{"formula": "WMoSe2Te2", "sg": "P3m1", "case": "at 0.5 GPa", "xc": "PBE+D3(BJ)", "unit cell dimension a [Å]": 3.380, "c-axis lattice parameter [Å]": 13.13, "crystal density [g/cm3]": 8.859, "mean distance to the closest neighbouring atom [Å]": 2.598, "minimum distance from Mo to its nearest neighbors [Å]": 2.536, "longest center-to-vertex distance in the Mo coordination polyhedron [Å]": 2.709}